DFT results

r²SCAN predicts that TlLiSb2 [P4/mmm] has a width of the hyperbolic range of photon energy of 0.00 eV, a chroma C* of 2, a lightness L* of 82, a redness a* of -1, a yellowness b* of 2 and a least plasma energy over polarisations of 3.40 eV.